Simulation summary

In1 Mg14 Mn1 [No. 187]; r²SCAN; V/N: 21.9 A^3/atom
Ge13 K3 Si4 [No. 227]; r²SCAN; V/N: 23.2 A^3/atom
Cs2 Cu1 Li1 O28 Ta8 Y4 [No. 3]; HSE; V/N: 14.3 A^3/atom
Au1 La11 Nb4 O28 [No. 1]; HSE; V/N: 14.9 A^3/atom
Be7 Hg1 Te8 [No. 156]; r2SCAN+rVV10; V/N: 23.9 A^3/atom
CsMg6Ti11Cd3ZnB30 [P3m1]; r²SCAN; V/N: 10.6 A^3/atom
Ca2 In1 O2 Sc2 [No. 139]; r²SCAN; V/N: 17.9 A^3/atom
Al23 Gd1 Ge5 O48 Ti1 [No. 1]; r²SCAN; V/N: 10.0 A^3/atom
Ge3 Ir4 Sb6 Se3 [No. 148]; r2SCAN+rVV10; V/N: 22.8 A^3/atom
Be1 In2 Li2 Mg3 Te8 [No. 81]; r2SCAN+rVV10; V/N: 31.4 A^3/atom
Al2H6B3C3P5O20 [P21]; HSE; V/N: 10.8 A^3/atom
Ca5 Ga1 Sb12 Zn12 [No. 162]; HSEsol; V/N: 24.6 A^3/atom
beta-Ta₃Ge; r2SCAN+rVV10; V/N: 17.1 A^3/atom
Ba2 Bi1 I2 K1 [No. 164]; r2SCAN+rVV10; V/N: 45.2 A^3/atom
B3 C3 Sc1 [No. 193]; r²SCAN; V/N: 10.3 A^3/atom
Al4 Au2 Co1 Os2 [No. 107]; r²SCAN; V/N: 14.0 A^3/atom